First-principles data

Formula & Symmetry & Theory & Remark & Effective mass of electrons [m_0] \\
\hline
NaLaSeS & #12 & r2SCAN & doubtful & 0.63 \\
Li$_{4}$AgI$_{5}$ & #160 & r2SCAN & - & 0.38 \\
Ba$_{2}$MgSeO$_{6}$ & #225 & r2SCAN+D4 & - & 0.34 \\
ScInAl2N4 & I-4 & MS1 & - & 0.30 \\
AuAlS2 & P63/mmc & LDA & - & 0.29 \\
MgTa$_{2}$O$_{6}$ & #12 & AM05 & doubtful & 1.52 \\
Li2In2TeSe3 & C2 & r2SCAN & - & 0.24 \\
Mg$_{3}$ZnSn$_{2}$O$_{8}$ & #164 & r2SCAN & - & 0.32 \\
Cs$_{3}$Cu$_{3}$As$_{2}$ & #166 & PBEsol & doubtful & 0.52 \\
CsRbLi4P2 & Pmm2 & MVS & - & 0.35 \\
GeSe$_{2}$O$_{8}$ & #12 & LDA & - & 0.54 \\
ZnInGaSe3Te & P1 & rMGGAC & - & 0.22 \\
PbHg$_{2}$MgTe$_{4}$ & #82 & LDA & doubtful & 0.38 \\
Sb$_{2}$SSe$_{2}$ & #12 & MS1 & - & 0.17 \\
BaCaHgSb$_{2}$ & #36 & r2SCAN+SOC & doubtful: the gap is so narrow that the bands may be inverted & 0.13 \\
LuAlNb$_{2}$O$_{8}$ & #8 & r2SCAN & - & 1.25 \\